Within rev-vdW-DF2 on r2SCAN+rVV10 geometries, the reaction C-C + HBr → C-Br + H-C of one molecule with one C-C bond in hydrogenated amorphous carbon (a-C:H) with 36% H (modelled as C96H54) (at one 1.58 Å bond picked as typical, with the attacked C bonded to 2 H and 2 C, and the leaving C to 1 H and 3 C at angles of 101°, 106° and 113° to the bond) (remark: the same calculation in r2SCAN+rVV10 missed its lab check on reaction energies; the glass is a bond-switching model) is found to have a reaction energy relative to the gas-phase molecule and the pristine glass (negative = exothermic) of -0.05 eV.
Within TASK on r2SCAN geometries, Si3Ge (P-4m2) with Sb on 1.56% of the Ge sites (1.9×10²⁰ cm⁻³) (ordered alloy, periodic array of neutral dopants, at the undoped r2SCAN lattice, no spin-orbit coupling) (remark: not checked against measurements) is found to have a ratio of free-electron concentration to dopant concentration of 1.
Within LAK on r2SCAN geometries, a Zn atom (bonded to 4 O; 3.79 Å from the defect) at an O vacancy holding one H (charge -1; as H on metal; the missing O was bonded to 1 In and 2 Zn; nearest metals Zn at 1.6 Å, Zn at 1.8 Å, In at 1.8 Å, In at 2.8 Å and Zn at 2.8 Å) in amorphous phase of In-Ga-Zn-O with 1:1:4 cation stoichiometry (remark: such values missed their lab check; a learned potential made the glass; metals trap two of the electrons, and in HSE06 such forms are almost never as stable as charge +1) is found to have a C_Q (e²qQ/h) of ⁶⁷Zn of 25.4 MHz.
Within PBEsol ΔSCF on HSE06 geometries, a C atom (bonded to 1 C at 1.34 Å and 3 Si at 1.96 to 1.99 Å; bonded to the added C; 0.2 Å into the 4H-SiC from the interface) at interstitial C (charge +1; spin moment 1 μB; 1.1 Å into the amorphous SiO2 from the interface) in a stack of SiO$_{2}$ on a 4H-SiC(1$\bar{1}$00) substrate (remark: atoms' shifts narrowly missed their lab check; one small model of the interface; the mean of any spin-split line; includes a wider rearrangement of the stack; atoms move off their sites) is found to have a C 1s core-level shift (CLS) referenced to the average binding energy inside the 4H-SiC with the defect absent of 2.65 eV.
Mo interstitial in hydrogenated amorphous silicon carbonitride (a-SiCN:H, 21 at.% H) (q = +4, E$_{F}$ = E$_{g}$/2 above the VBM, average of the lowest-energy sites of all cells) was studied in HSE06 on r2SCAN geometries (remark: not checked against measurements; the glass is a bond-switching model; the guest binds to a flaw of the glass in some cells; the glass settled further in some cells), where its solution energy (atomic Mo reference) equals 1.40 eV.
The band of the Ru-O stretch of O bonded to C and three Ru (2 modes per cell) at the reacting site after the step MeOH → OMe* + H* (MeOH dissociates at a bond to H) on Ru(0001), with a quarter layer of O in hcp hollows (2×2) (cell covering 1.0 square nanometres) was studied in DFT (PBEsol) (remark: the product may have lower forms), where its average bond length for the stretching mode equals 2.127 angstrom.
a single Ni adatom on monolayer WSe2 under 3% of biaxial tension was studied in transition-state theory on PBEsol with r2SCAN+rVV10's prefactor (remark: the same calculation in r2SCAN+rVV10 missed its lab check on barriers; the adatom is metastable, as it's lower once it enters or rearranges the surface), where its per-path rate constant for hopping in the lowest-barrier direction at 25 °C equals 0.00028 s⁻¹, its per-path rate constant for hopping in the lowest-barrier direction at 100 °C equals 0.52 s⁻¹, its per-path rate constant for hopping in the lowest-barrier direction at 250 °C equals 2800 s⁻¹ and its per-path rate constant for hopping in the lowest-barrier direction at 400 °C equals 320000 s⁻¹.
interstitial H near the interface of amorphous SiO2 on β-Ga2O3(-201) (5.9 Å into the amorphous SiO2 from interface 2, bonded to 1 O at charge +1, bonded to 1 Si at charge -1) was studied in HSE06 hybrid DFT (remark: one site in one model; includes a wider rearrangement of the stack; not converged with the cell's size; its depth differs with its charge; this method missed its lab check), where its (+1/-1) defect level above E$_{V}$ of β-Ga$_{2}$O$_{3}$ equals 3.42 eV, its transition level below conduction band of β-Ga2O3 (+1/-1) equals 0.77 eV, its Fermi level above the amorphous SiO$_{2}$ VBM at which charge states +1 and -1 have equal formation energy equals 3.96 eV and its (+1/-1) charge transition level below the CBM of amorphous SiO$_{2}$ equals 3.51 eV.
Within HSE06 on r2SCAN geometries, an O atom (neighbours In at 2.10 Å (which has 4 O), Zn at 2.10 Å (4 O), In at 2.14 Å (5 O), In at 2.59 Å (5 O); 2.38 Å from the defect) at an O vacancy with one H 2.4 Å away (charge 0; as H on metal; the missing O was bonded to 2 In and 1 Zn; the metals nearest to the vacant site are In at 1.8 Å, Zn at 1.8 Å, In at 2.4 Å, In at 3.1 Å and Zn at 3.7 Å) in amorphous In-Zn oxide (In:Zn = 1:2) (remark: not checked against measurements; a learned potential made the glass; this form is never the stable one in HSE06) is found to have a ¹⁷O isotropic hyperfine coupling constant of -49.1 MHz, a principal value of A(¹⁷O) with the smallest magnitude of -39.5 MHz, an intermediate-magnitude principal value of the ¹⁷O hyperfine tensor of -40.6 MHz and a ¹⁷O hyperfine tensor eigenvalue of greatest magnitude of -67.3 MHz.
Pt$_{i}$ in w-AlN (zero net charge) was studied in HSE06 hybrid DFT, where its distance between Pt and its 2nd closest neighboring Al atom equals 2.30 angstrom and its radial Pt–Al force constant k$_{r}$ (2nd closest neighbouring Al atom) equals 11.4 eV/Å².
gaseous Co(NH2)(iPr-amd)⁺ (quintet, cation of: amido(N,N'-diisopropylacetamidinato)cobalt) was studied in ωB97X-D3(BJ) (remark: a ground state's spin is unsure), where its minimum Co–N distance between central atom and ligand equals 1.794 angstrom, its longest Co–N distance from the central atom to a ligand equals 2.087 angstrom, its smallest nitrogen–cobalt–nitrogen angle equals 63 ° and its maximum N–Co–N valence angle equals 167 °.
Within transition-state theory with Eckart tunneling on ωB97M-V//ωB97X-D3(BJ), the gas-phase ligand-exchange reaction TaH$_{3}$Cl$_{2}$ + SiH$_{4}$ → TaH$_{4}$Cl + SiH$_{3}$Cl (remark: not checked against measurements) is found to have a log10 of the ratio of reaction rate to collision rate at 100 °C in the high-pressure limit of -16.7, a log10 of the ratio of reaction rate to collision rate at 200 °C in the high-pressure limit of -14.2, a log10 of the ratio of reaction rate to collision rate at 300 °C in the high-pressure limit of -12.6 and a log10 of the ratio of reaction rate to collision rate at 400 °C in the high-pressure limit of -11.4.
gaseous Pd(OH)(Me-amd)⁺ (doublet, cation of: (N,N'-dimethylacetamidinato)(hydroxo)palladium) was studied in B2GP-PLYP-D3(BJ)//ωB97X-D3(BJ), where its relative electronic energy of the quartet state (doublet = 0) equals 0.63 eV.
A random distribution of Ir on the Ta sublattice of Ta (No. 229) (concentration of 3.0 per 100 host sites, no thermal vibrations, isotropic average) was studied in PBEsol + Kubo-Greenwood, where its residual (zero-temperature) resistivity equals 6.5 uOhm cm and its residual resistivity per unit defect concentration equals 2.2 μΩ cm per % of sites.
An N atom (in C6H18N3Si; bonded to 2 C and Si, and to Pd of the surface; one of 2 alike) of reacted SiH(NMe2)3 (split into C6H18N3Si (on Pd) and H (on Pd)) on bare Pd(111) surface (θ = 0.95 nm⁻²) was studied in r2SCAN ΔSCF on r2SCAN+rVV10 geometries (remark: not checked against measurements; other products may be lower), where its work-function-corrected N 1s BE shift (adsorbate-free surface Φ added) relative to N coordinated to 2 C and one Si in tris(dimethylamino)silane (TDMAS) vapor equals 0.15 eV, its initial-state part of the N 1s shift (relative to N bonded to 2 C and Si in gaseous SiH(NMe2)3, after adding the adsorbate-free surface's work function) equals 3.12 eV and its final-state (screening) part of the N 1s shift (relative to N bonded to 2 C and Si in gaseous SiH(NMe2)3, after adding the adsorbate-free surface's work function) equals -2.97 eV.
S$_{i}$ in WC (No. 187) (S_C plus the kicked-out C atom, p_H$_{2}$S = p_H$_{2}$ = 1 bar, competing compounds not considered) was studied in r2SCAN+rVV10 on rescaled r2SCAN geometries (remark: not checked against measurements), where its base-10 logarithm of the solid solubility of sulfur at 100 °C in atoms per matrix atom equals -83.4, its base-10 logarithm of the solid solubility of sulfur at 400 °C in atoms per matrix atom equals -47.4 and its base-10 logarithm of the solid solubility of sulfur at 800 °C in atoms per matrix atom equals -30.5.
Within DFT (PBEsol), the band of the Si-N stretch of NH2 bonded to Hf and Si (mixed with the motion of the slab's own bonds; symmetric Si-N stretch of N bonded to Hf and two Si; 5 modes per cell) at the reacting site after the step N-HfCl2(NH2)* + NH3 → N-HfCl(NH2)2* + HCl (earlier: HfCl4 binds at N-H and loses Cl as HCl, then NH3 replaces the grafted group's Cl with NH2, releasing HCl) on β-Si$_{3}$N$_{4}$(0001) with NH$_{2}$ and NH coverages of 6.0 and 6.0 nm⁻² (cell covering 1.5 square nanometres) (remark: not checked against measurements; the product may have lower forms; less sure, as it couples to atoms that were held; rough, from few k-points) is found to have an IR intensity per cell summed over both in-plane directions of 1100 km/mol.
Ca/O co-doped Al$_{0.75}$Sc$_{0.25}$N (2.08% Ca on metal sites, 2.08% O on anion sites) constrained to the flat-layered hexagonal geometry (no applied stress, one SQS realization with cell contents Al$_{35}$Sc$_{12}$CaN$_{47}$O) was studied in r2SCAN+rVV10, where its volume per cation equals 21.44 Å3 and its unit-cell c/a ratio equals 1.253.
Within DD-PBE0 on HSE06 geometries, P on Si's site next to Si on Hf's site in HfSiO4 (I41/amd) (charge 0, spin 1/2, about C1 symmetry, nucleus: Hf with 8 O at 2.11 to 2.26 Å, 6.21 Å from the atom with the most spin) (remark: the isotropic part lacks core polarization) is found to have a ¹⁷⁷Hf Fermi contact hyperfine interaction of 2.23 MHz and a ¹⁷⁷Hf anisotropic hyperfine parameter b (A∥ = a + 2b) of 0.12 MHz.
Within harmonic transition-state theory on RPBE//rev-vdW-DF2, the reaction MoOCl3* → MoOCl2* + Cl* on Mo(110) precovered with 10.7 CO per nm² (1.12 nm² cell) (remark: an adsorbed state may be short-lived; it may split as it lands; the saddle has no imaginary mode on a rigid slab; may be too fast, as any rise to the separated fragments isn't counted; the reactant is unbound in this method, so this means little) is found to have a log10 of the forward rate constant in s⁻¹ at 200 °C of 12.8, a log10 of the forward rate constant in s⁻¹ at 300 °C of 12.8 and a log10 of the forward rate constant in s⁻¹ at 400 °C of 12.7.
Within r2SCAN + Kubo-Greenwood on PBEsol geometries, a random distribution of Ta on the Cu sublattice of Cu (No. 225) (concentration of 12.0 per 100 host sites, no thermal vibrations, isotropic average) is found to have a residual (zero-temperature) resistivity of 123 uOhm cm and a residual resistivity per unit defect concentration of 10 μΩ cm per % of sites.
Within r2SCAN meta-GGA, a Zn atom (with a share of the trapped electrons; neighbours O at 1.99, 2.05 and 2.17 Å; nearest metal Zn at 2.42 Å; 4.03 Å from the defect) at interstitial H (charge -1; as a hydroxyl; nearest metals Zn at 2.5 Å, Zn at 2.5 Å, Zn at 3.3 Å, Zn at 3.4 Å and Zn at 3.6 Å) in a-GaZnO (Ga:Zn = 1:5) (remark: such values missed their lab check; a learned potential made the glass; it may ionize in a larger cell; metals trap two of the electrons, and in HSE06 such forms are almost never as stable as charge +1) is found to have a C_Q (e²qQ/h) of ⁶⁷Zn of -19.2 MHz and an asymmetry parameter of the nuclear quadrupole interaction of 0.56.
Within HSE06//r2SCAN+rVV10, Ge(110), with one H on each top Ge atom, after replacing 8.8 H per nm² by Cl (1.36 nm² cell) (remark: r2SCAN+rVV10 missed its lab check on level shifts) is found to have an E$_{VBM}$ − E$_{vac}$ for the upper half of the slab of -6.50 eV and a lowest empty level of the top half of the slab, measured from vacuum of -5.08 eV.
Within HSE06 hybrid DFT, Au$_{Si}$–In$_{Si}$ in diamond cubic Si (No. 227) (charge 0, spin 1, about C3v symmetry, nucleus: In with 3 Si at 2.54 Å and 1 Au at 2.75 Å, part of the defect, 2.75 Å from the atom with the most spin) (remark: the ground state is unsure; the isotropic part lacks core polarization) is found to have an A(¹¹⁵In) principal value (smallest in magnitude) of -55.7 MHz, an indium-115 hyperfine tensor eigenvalue with the second-largest absolute value of -55.7 MHz and a principal ¹¹⁵In hyperfine coupling constant of largest magnitude of -68.2 MHz.
A surface Al atom (bonded to 6 O; 1.6 Å below the adsorbate-free surface's top heavy atom) beside reacted H2S (split into SH (on Al) and H (on O)) on hydroxylated α-Al$_{2}$O$_{3}$(1$\bar{1}$02) (4.1 terminal OH/nm², 4.1 bridging OH/nm²) (θ = 0.82 nm⁻²) was studied in PBEsol ΔSCF on r2SCAN+rVV10 geometries (remark: its lab check passed, but had no case like this; its calibration, in a metal, may not carry over; other products may be lower), where its binding energy E$_{b}$ of the aluminum 2p3/2 level with respect to the vacuum level of the surface without adsorbates (calibrated to one measured line) equals 78.93 eV.
Within r2SCAN+rVV10, a C atom (bonded to 3 H and Si; one of 3 alike) of intact adsorbed SiMe3(NMe2) on bare zinc-blende ZnS(110) (coverage 0.82 per nm²) is found to have a carbon–hydrogen bond length of 1.09 angstrom, a carbon–silicon bond length of 1.86 angstrom and a height above the topmost non-hydrogen atom of the adsorbate-free surface of 3.4 angstrom.
Within HSE06 ΔSCF on r2SCAN geometries, Tc$_{Si}$ in 4H-SiC (No. 186) (4H polytype, charge -1, on the Si site with 4 C at 1.89 to 1.90 Å, atom: C with 3 Si at 1.86 Å and 1 Tc at 2.02 Å, 2.0 Å from the defect) (remark: such values missed their lab check) is found to have a C 1s XPS chemical shift vs. the equivalent site in the defect-free crystal of -0.88 eV and a C 1s BE shift referenced to the mean over C sites in the pristine host of -0.86 eV.
Within r2SCAN+rVV10, single Y atom on unsupported 1H-phase MoSe$_{2}$ monolayer with a Mo vacancy and three of the Se atoms bonded to it also missing, cut from the upper face (remark: not checked against measurements; assumes that the spin changes freely; leaving the opening costs more) is found to have a penetration barrier from above, relative to the landing site of 0.67 eV, a bottom-to-top penetration barrier (E$_{b}$) from the as-landed adsorbed state of 0.35 eV and a barrier to cross the sheet from its most stable binding site of 0.73 eV.
Within r2SCAN meta-GGA, an O atom (bonded to 1 In, 1 Ga and 1 Zn; 2.83 Å from the defect) at an O vacancy holding one H (charge -1; as H on metal; the missing O was bonded to 2 Ga and 1 Zn; nearest metals Ga at 1.5 Å, Ga at 1.5 Å, Zn at 2.0 Å, Zn at 3.8 Å and In at 3.8 Å) in InGaZnO$_{4}$ with an amorphous structure (remark: not checked against measurements; a learned potential made the glass; metals trap two of the electrons, and in HSE06 such forms are almost never as stable as charge +1; without the cell's charged background, about 0.2 eV higher per unit of positive charge; with the core hole its sign may differ) is found to have an initial-state O 1s core-level shift (CLS) from the mean O binding energy in the defect-free film of -0.30 eV and a ΔE$_{B}$(O 1s, initial state) with respect to the same site in the defect-free cell of -0.02 eV.
Within DD-RSH-CAM, Bi$_{Ge}$ in cristobalite-like GeSe$_{2}$ (No. 122) (remark: a charge may not be stable; this method missed its lab check on levels) is found to have a ZPL energy for electron capture by the 0 charge state of 1.72 eV, an E$_{rel}$ (e⁻ capture at q = 0) of 0.54 eV, an average phonon energy for electron capture in charge state 0 of 18 meV, a classical energy barrier to non-radiative electron capture by the defect in charge state 0 of 0.65 eV, an emission peak energy for radiative electron capture in charge state 0 of 1.18 eV and an emission bandwidth at 300 K for electron capture by a center of charge 0 of 0.40 eV.
Within HISS, Ga_As near the interface of pseudomorphic In$_{0.5}$Ga$_{0.5}$As on InP(001) (z = 6.7 Å into In$_{0.5}$Ga$_{0.5}$As, with z = 0 at interface 1, site surrounded by 2 Ga and 2 In nearest neighbours) (remark: one site in one model; the same calculation in HSE06 missed its lab check) is found to have a spacing of the (q/q−1) and (q+1/q) charge transition levels, U_eff = ε(q/q−1) − ε(q+1/q), at q = -1 of 0.37 eV.
the gas-phase reaction WOF$_{4}$ + H$_{2}$O$_{2}$ → WO(OOH)F$_{3}$ + HF was studied in ωB97X-D3(BJ), where its S(TS) − S(separated reactants) at 298 K and 1 bar on the singlet spin surface equals -158.8 J/(mol K) and its ΔZPE‡ (singlet, relative to separated reactants) equals -4.2 kJ/mol.